Computed values

MgMn$_{2}$I$_{6}$ [C2/m, #12] was studied in r2SCAN+U+rVV10, where its electrons per atom (filled shells, Mn 3d) equals 5.2, its band centre from the valence band top (filled shells, Mn 3d) equals -3.87 eV, its electrons per atom (filled shells, I 5p) equals 5.6 and its band centre from the valence band top (filled shells, I 5p) equals -1.95 eV.
MoFeNiRh [I-4m2] was studied in r2SCAN meta-GGA, where its electrons per atom (filled shells, Mo 4d) equals 5.3, its band centre from the Fermi level (filled shells, Mo 4d) equals -3.17 eV, its electrons per atom (filled shells, Fe 3d) equals 6.6, its band centre from the Fermi level (filled shells, Fe 3d) equals -3.11 eV, its electrons per atom (filled shells, Ni 3d) equals 8.8 and its band centre from the Fermi level (filled shells, Ni 3d) equals -2.26 eV.